Simulation summary

HSE06 run on 4H-SiC (space group No. 186), nearest-neighbor C_i–B_Si pair, most stable geometry for each charge state (remark: not checked against measurements) finished: min eig(Pij), elastic dipole tensor, q = +1, EF − E_VBM = 0 (positive for expansion) = -8.0 eV, intermediate principal value of the elastic dipole tensor (positive = expansive) for charge state +1, Fermi level at the VBM = -4.5 eV, largest elastic dipole eigenvalue at charge +1, Fermi energy at the valence-band maximum (positive if the lattice expands) = 21.2 eV
r2SCAN run on α-Al2O3, nearest-neighbor Vac_O–Ca_Al pair, most stable geometry for each charge state (remark: not checked against measurements) finished: min eig(Pij), elastic dipole tensor, q = +1, EF − E_VBM = 0 (positive for expansion) = 9.7 eV, intermediate principal value of the elastic dipole tensor (positive = expansive) for charge state +1, Fermi level at the VBM = 15.4 eV, largest elastic dipole eigenvalue at charge +1, Fermi energy at the valence-band maximum (positive if the lattice expands) = 20.2 eV